crystal	system	functional	remark	result
Ga₂O₃ with an amorphous structure	Ga atom (bonded to 5 O; 3.60 Å from the defect) at interstitial H (charge +1; as a hydroxyl; nearest metals Ga at 2.3 Å, Ga at 2.6 Å, Ga at 2.7 Å, Ga at 2.7 Å and Ga at 2.9 Å)	HSE06 on r2SCAN geometries	such values missed their lab check; a learned potential made the glass	⁷¹Ga C_Q 17.7 MHz
amorphous Ga-Zn oxide (Ga:Zn = 2:1)	Ga atom (bonded to 4 O at 1.81 to 1.94 Å), defect-free, quenched sample 6	r²SCAN	such values missed their lab check; a learned potential made the glass	⁷¹Ga C_Q 21.6 MHz; EFG asymmetry parameter η 0.68
a-InGaZnO (In:Ga:Zn = 1:3:2)	Ga atom (with a share of the trapped electrons; neighbours O at 1.87, 1.92 and 1.93 Å; nearest metal Ga at 2.50 Å; 1.6 Å from the defect) at an O vacancy with one H 2.2 Å away (charge -1; as H on metal; the missing O was bonded to 3 Ga; the metals nearest to the vacant site are Ga at 1.6 Å, Ga at 1.6 Å, Ga at 2.5 Å, Ga at 3.2 Å and Ga at 3.3 Å)	LAK on r2SCAN geometries	such values missed their lab check; a learned potential made the glass; metals trap two of the electrons, and in HSE06 such forms are almost never as stable as charge +1	⁷¹Ga C_Q -23.0 MHz; EFG asymmetry parameter η 0.58
amorphous In-Ga-Zn oxide (In:Ga:Zn = 1:4:1)	Ga atom (with a share of the trapped electrons; neighbours O at 1.93, 1.95 and 2.14 Å; H at 1.80 Å; nearest metal Ga at 2.47 Å; 1.28 Å from the defect) at an O vacancy holding one H (charge -1; as H on metal; the missing O was bonded to 2 Ga and 1 Zn; nearest metals Ga at 1.3 Å, Ga at 1.7 Å, Zn at 2.1 Å, Ga at 3.0 Å and Ga at 3.5 Å)	LAK on r2SCAN geometries	such values missed their lab check; a learned potential made the glass; metals trap two of the electrons, and in HSE06 such forms are almost never as stable as charge +1	⁷¹Ga C_Q 11.9 MHz; EFG asymmetry parameter η 0.67
a-InGaZnO (In:Ga:Zn = 1:3:6)	Ga atom (bonded to 4 O at 1.80 to 1.88 Å), pristine structure from quench run 7	HSE06 on r2SCAN geometries	such values missed their lab check; a learned potential made the glass	⁷¹Ga C_Q -15.2 MHz
amorphous Ga-Zn oxide (Ga:Zn = 5:1)	Ga atom (bonded to 4 O at 1.83 to 1.91 Å), defect-free, quenched sample 6	r²SCAN	such values missed their lab check; a learned potential made the glass	⁷¹Ga C_Q -18.7 MHz; EFG asymmetry parameter η 0.58
amorphous In-Ga-Zn oxide (In:Ga:Zn = 1:2:1)	Ga atom (bonded to 5 O at 1.90 to 2.03 Å), defect-free, quenched sample 8	r²SCAN	such values missed their lab check; a learned potential made the glass	⁷¹Ga C_Q 5.5 MHz; EFG asymmetry parameter η 0.82
amorphous In-Ga oxide (In:Ga = 2:1)	Ga atom (bonded to 4 O; 3.27 Å from the defect) at an O vacancy holding one H (charge -1; as H on metal; the missing O was bonded to 3 In and 1 Ga; nearest metals In at 1.9 Å, Ga at 2.1 Å, In at 2.1 Å, In at 2.6 Å and In at 3.3 Å)	LAK on r2SCAN geometries	such values missed their lab check; a learned potential made the glass; the structure isn't a minimum in HSE06; it may ionize in a larger cell; metals trap two of the electrons, and in HSE06 such forms are almost never as stable as charge +1	⁷¹Ga C_Q 15.5 MHz